formula  symmetry  case  method  remark  result
ordered MgS₀.₅Se₀.₅  R3m, rhombohedral  neutral Mg vacancy (V(Mg)) (next to 3 S and 1 Se), 32-atom host supercell, chemical potentials taken from the elemental phases  LAK  doubtful: it includes the strain energy of another functional's geometry  defect formation energy 6.27 eV
rutile VO₂  P4₂/mnm, tetragonal  (1 0 0) surface, 9.1 Å thick  DFT (PBEsol)  doubtful  density of states within about 0.2 eV of the Fermi level 0.678 states/eV per atom
ordered Ga₀.₄Al₀.₆Sb  Imm2, orthorhombic  neutral Al antisite on the Ga site (Al(Ga)), 30-atom host supercell  r2SCAN meta-GGA  -  mean outward shift of the defect site's first shell of neighbours 0.011 Å; largest shift of a host atom 0.013 Å
ordered AlTe₀.₅Se₀.₅  -  As substitutional on Te (As(Te)) (site 3 of 3) in a sheet, As doping level: 16.7%  r2SCAN meta-GGA  -  ionization potential 5.55 eV
Hf₃N₂  C2/m, monoclinic  -  r2SCAN meta-GGA  -  lattice constant a 5.542 Å; lattice constant b 3.200 Å; lattice constant c 7.973 Å; density 13.60 g/cm³; mean distance to the nearest neighbour 2.261 Å; mean distance from Hf to its 3 nearest neighbours 2.275 Å
Sr₂CaMgC₄O₁₂  Pm, monoclinic  -  TPSS  -  computed band gap 4.84 eV
In2AlPAs2  Cm  (010) surface, 4.2 Å film  DFT-LDA  doubtful: it includes the strain energy of another functional's geometry  surface energy 0.63 J/m²
Sr2ZrRuO6  I4/m  -  DFT (PBEsol)  -  energy of formation -2.67 eV per atom
BaPbO3  Imma  N substituting for O (4-fold site), 8.33% N  LAK  -  net spin moment of the cell 1.042 μB; largest spin moment on one atom 0.720 μB
Fe₃Co₂  I4/mmm, tetragonal  -  DFT (PBEsol)  -  volume 11.0 Å³ per atom
ordered In₀.₂₅Ga₀.₂₅Al₀.₅N  I4̄, tetragonal  neutral In antisite on the Ga site (In(Ga)), 40-atom host supercell  r2SCAN meta-GGA  -  mean outward shift of the defect site's first shell of neighbours 0.158 Å; largest shift of a host atom 0.160 Å
ordered Ba₀.₅Sr₀.₅TiO₃  R3m, rhombohedral  Ni substitutional on Ti (Ni(Ti)) (site 1 of 2), 1 in every 8 substituted  DFT (PBEsol)  -  substitution energy 8.38 eV